Crystal  Case  Method  Remark  Quadrupole coupling C_Q of ⁶⁷Zn [MHz]
amorphous gallium zinc oxide with an atomic Ga:Zn ratio of 1:5  Zn atom (bonded to 4 O; 3.53 Å from the defect) at interstitial H (charge -1; as H on metal; nearest metals Zn at 1.6 Å, Zn at 1.7 Å, Zn at 2.4 Å, Zn at 2.4 Å and Zn at 3.0 Å)  LAK on r2SCAN geometries  such values missed their lab check; a learned potential made the glass; usually not the lowest form at this charge  13.0